We ran r²SCAN on monoclinic NiCo2Se4 and found that its density is 7.00 g/cm³, its energy above competing phases is 53 meV/atom, its cohesive energy is 3.77 eV/atom and its states at Fermi level is 0.33 per eV per atom.
We ran r²SCAN on ScGaO3 (R-3, rhombohedral) and found that its density is 5.08 g/cm³, its energy above competing phases is 56 meV/atom and its cohesive energy is 5.99 eV/atom.